gas-phase ligand-exchange reaction TiI4 + Ga(CH3)3 → Ti(CH3)I3 + Ga(CH3)2I by transition-state theory with Eckart tunneling on r²SCAN-D4//ωB97X-D3(BJ) (remark: not checked against measurements) => common logarithm of the high-pressure limiting rate coefficient in cm³ molecule⁻¹ s⁻¹ at 100 °C -19.5, common logarithm of the high-pressure limiting rate coefficient in cm³ molecule⁻¹ s⁻¹ at 200 °C -18.4, common logarithm of the high-pressure limiting rate coefficient in cm³ molecule⁻¹ s⁻¹ at 300 °C -17.7, common logarithm of the high-pressure limiting rate coefficient in cm³ molecule⁻¹ s⁻¹ at 400 °C -17.2